DFT results

At the HSE06 on r²SCAN geometries level, Cu substituting for Ga at the Ga-core 60° perfect dislocation in GaAs [F-43m] (Burgers vector 1/2⟨110⟩, line along ⟨110⟩, glide plane (111), core structure: glide set, with a 5/7 ring and a single period, one defect per 16.0 Å of line) (remark: the same calculation in r2SCAN missed its lab check in Si) shows a binding energy to the dislocation (positive if they attract, Fermi level at mid-gap, charge 0 at the core and -2 in the bulk) of 0.82 eV, a binding energy to the dislocation (positive if they attract, charge 0) of 1.58 eV and a binding energy to the dislocation (positive if they attract, charge -2) of 0.75 eV.
According to HSE06 on r²SCAN geometries, Ta dopant on the Si lattice site at the Shockley partial with 90° between its line and Burgers vector in Si [Fd-3m] (Burgers vector 1/6⟨112⟩, line along ⟨110⟩, glide plane (111), core structure: glide set, with the single-period reconstruction, one defect per 15.4 Å of line) (remark: the same calculation in r2SCAN missed its lab check; the clean core has a lower form, which was corrected for) has a binding energy to the dislocation (positive if they attract, Fermi level 0.1 eV above the valence band) of 1.74 eV and a binding energy to the dislocation (positive if they attract, Fermi level 0.98 eV above the valence band) of 1.92 eV.
According to HSE06 on r²SCAN geometries, copper on the silicon sublattice at the Si core of a vacancy-type Frank partial in SiC [P63mc] (polytype 4H, Burgers vector b = 1/4[0001], line sense ⟨11-20⟩, fault lying in (0001), best core structure located, defects 12.3 Å apart along the core) (remark: the same calculation in r2SCAN missed its lab check in Si; the clean core has a lower form, which was corrected for) has a binding energy to the dislocation (positive if they attract, Fermi level 0.59 eV above the valence band) of 3.44 eV and a binding energy to the dislocation (positive if they attract, Fermi level 2.27 eV above the valence band) of 2.80 eV.